Computed values

Calculations on the reaction HfCp(NMe2)3 → C11H22HfN3* + H* (by C-H scission; HfCp(NMe2)3 = (cyclopentadienyl)tris(dimethylamido)hafnium) at a full inhibitor layer of acetylacetone (enol) (bound by Hacac → C5H7O2* + ½ H2; 2.7 per nm²) on bare tungsten(110) (cell footprint 1.48 nm², gas pressure set to 10 Pa) with transition-state theory on optB88-vdW//r2SCAN+rVV10 (remark: not checked against measurements; a product has no bond to the surface, and might desorb; with estimated vibrations) yield a log10 of the reverse rate constant in s⁻¹ (250 °C) of 1.8.
Calculations on the reaction MoOCl4 → MoOCl3* + Cl* at a full inhibitor layer of pyridine (bound by pyridine → C5H4N* + ½ H2; 4.5 per nm²) on clean (100)-oriented TiN surface (cell footprint 1.78 nm², gas pressure set to 10 Pa) with transition-state theory on rev-vdW-DF2//r2SCAN+rVV10 (remark: not checked against measurements; a product has no bond to the surface, and might desorb; each molecule is taken to wait as the bound ion; its electronic state is in doubt; with estimated vibrations) yield a log10 of the reverse rate constant in s⁻¹ (400 °C) of 7.4.